Calculated properties

DFT (PBEsol) predicts that Ca2 Ge1 O6 Si1 (Fm-3m, no. 225) has a transverse speed of sound in a polycrystal of 5.483 km/s and an elastic Debye temperature of 846.0 K. DFT (PBEsol) predicts that Al3 As2 Sb1 (P3m1, no. 156) ((0001) plane strained biaxially by +1%) has a lowest optical phonon at the zone centre (negative if imaginary) of 51.13 cm⁻¹, a mean lattice thermal conductivity at 300 K of 33.20 W/(m K), a lattice thermal conductivity across the c axis at 300 K of 37.79 W/(m K), a lattice thermal conductivity along the c axis at 300 K of 24.02 W/(m K) and a mean lattice thermal conductivity at 300 K with a single isotope of each element of 33.57 W/(m K). DFT (LDA) gives Bi4 S3 Sb2 (P-3m1, no. 164) ((0001) plane strained biaxially by +1.5%) a theoretical band gap of 0.32 eV. MACE-MPA-0 (machine-learned potential) gives MoW2Rh5 (Amm2) a shear modulus (Hill average) of 142.1 GPa, a Young's modulus (Hill average) of 369.1 GPa, a highest zone-centre vibration of the computed cell of 227.9 cm⁻¹, an energy of mixing from Mo3Rh5 and W3Rh5 in the Amm2 structure of -10.94 meV/atom, a Poisson's ratio (Hill average) of 0.299 and a longitudinal speed of sound in a polycrystal of 5.972 km/s. PET-OMAD-S (machine-learned potential) predicts that As1 Si2 Ti6 (P-62m, no. 189) has a lowest optical phonon at the zone centre (negative if imaginary) of 126.6 cm⁻¹. CHGNet 0.3.0 (machine-learned potential) predicts that Al1 As2 B1 (R3m, no. 160) (uniaxially strained by -3% along [1-100]) (remark: doubtful: it relaxed to a cell whose proportions differ from the given one's by over 8%) has a lowest optical phonon at the zone centre (negative if imaginary) of 64.97 cm⁻¹. DFT (r2SCAN) predicts that Sb3 Sc4 Se1 (Pmm2, no. 25) has an energy of formation of -1.30 eV/atom. DFT (r2SCAN) gives the Mn-Ir compound MnIr3 (P4/mmm, no. 123) ((110) plane strained biaxially by +0.75%) (remark: not the ground state) a volume of 14.1 Å³/atom. hybrid DFT (HSE06) predicts that Os1 P4 Si4 (P1, no. 1) (uniaxially strained by +1.5% along [010]) has a theoretical smallest direct gap of 2.638 eV. hybrid DFT (HSE06) gives the Ca-Pd-Ni-Zn compound Ca2PdNiZn (Imm2, no. 44) an elastic Debye temperature of 290.8 K. vdW-DF2 predicts that SnSb2Se2Te2 (R3m) has a volume of 34.8 Å³/atom. optB88-vdW gives ordered Ge0.5Si0.5S2 (I-4, no. 82) (remark: doubtful: it relaxed to a cell whose proportions differ from the given one's by over 8%) an energy of formation of -0.64 eV/atom. SevenNet-l3i5 (machine-learned potential) gives Ru3Sn2Si (ruthenium tin silicide) (Cmmm, no. 65) (remark: doubtful: it relaxed to a cell whose proportions differ from the given one's by over 8%) a volume of 16.5 Å³/atom. BEEF-vdW predicts that LaMo2Si2C (P4/mmm) has a volume of 16.5 Å³/atom. rVV10 gives Nb1 Pt2 Se4 Te2 (C2/m, no. 12) (in the VPt2Se4Te2 lattice) (remark: without LO-TO splitting) a top optical phonon of 190 cm-1. PET-MAD-S 1.6 (machine-learned potential) gives HfScCu (I4mm) an elastic constant C44 of 58.06 GPa, a Poisson's ratio (Hill average) of 0.296, a longitudinal speed of sound in a polycrystal of 4.026 km/s, a transverse speed of sound in a polycrystal of 2.168 km/s and an elastic Debye temperature of 270.6 K.